Calculated properties

Q: What does r2SCAN+D3 give for wurtzite zinc oxide (space group P6₃mc) (remark: the highest polar mode's)?
A: The TO phonon at Γ is 406 cm⁻¹.
As measured, ZnO (P63mc) has a zone-centre TO phonon of 410 cm⁻¹ (wurtzite, 298 K, E1, Raman spectroscopy).

Q: What does BEEF-vdW give for beta-manganese sulfide?
A: The TO phonon at Γ is 266 cm⁻¹.

Q: What does HSE06 give for spinel zinc chromite (remark: the highest polar mode's)?
A: The TO phonon at Γ is 610 cm⁻¹.

Task: estimate the HSE06 result for rock-salt PbSe (space group Fm-3m).
Answer: TO phonon at Γ 28.5 cm⁻¹
Experimentally, PbSe (Fm-3m) has a zone-centre TO phonon of 44 cm⁻¹ (300 K).

Q: What does PBEsol give for chalcopyrite copper gallium sulfide (space group I4̄2d) (remark: the highest polar mode's)?
A: The TO phonon at Γ is 356 cm⁻¹.

Q: What does vdW-DF3-opt2 give for rock-salt sodium iodide?
A: The TO phonon at Γ is 122 cm⁻¹.
In experiments on NaI (Fm-3m), the zone-centre TO phonon is 117 cm⁻¹ (infrared reflectivity oscillator fit).

Task: estimate the PBE0 result for cubic boron arsenide (space group F4̄3m).
Answer: TO phonon at Γ 721 cm⁻¹
When it is measured, the zone-centre TO phonon is 704 cm⁻¹ (zincblende, 11B-dominated mode in natural-isotope BAs, no LO-TO splitting observed, Raman spectroscopy).

Task: estimate the PBE0 result for rock-salt rubidium fluoride (space group Fm3̄m).
Answer: TO phonon at Γ 140 cm⁻¹
In the lab, it shows a zone-centre TO phonon of 156 cm⁻¹ (infrared reflectivity oscillator fit).

Task: estimate the BLYP result for cubic strontium fluoride (space group Fm3̄m).
Answer: TO phonon at Γ 191 cm⁻¹
In experiments on it, the zone-centre TO phonon is 217 cm⁻¹ (fluorite).

Task: estimate the r2SCAN+D3 result for Ba₂CuTeO₆ (space group C2/m) (remark: the highest polar mode's).
Answer: TO phonon at Γ 705 cm⁻¹

Task: estimate the r2SCANh result for scheelite-type calcium molybdate (remark: the highest polar mode's).
Answer: TO phonon at Γ 811 cm⁻¹

Task: estimate the vdW-DF2 result for zinc-blende CuCl (space group F-43m).
Answer: TO phonon at Γ 99.3 cm⁻¹
Experimentally, it has a zone-centre TO phonon of 156 cm⁻¹.

Q: What does PBEsol, harmonic, on the crystal relaxed again in that give for NaCl-type tin telluride?
A: The TO phonon at Γ is 33.8 cm⁻¹.
In experiments on SnTe (Fm-3m), the zone-centre TO phonon is 3.2 meV (rock salt, 4 K).

Q: What does vdW-DF2 give for indium monotelluride (InTe) (space group Fm3̄m)?
A: The TO phonon at Γ is 53.0 cm⁻¹.

Q: What does HSE06+D3 give for B1 lithium bromide?
A: The TO phonon at Γ is 194 cm⁻¹.
In experiments on it, the zone-centre TO phonon is 170.9 cm⁻¹ (300 K).

Q: What does r2SCAN0 give for zinc-blende gallium phosphide?
A: The TO phonon at Γ is 371 cm⁻¹.
As measured, it has a zone-centre TO phonon of 367 cm⁻¹ (300 K).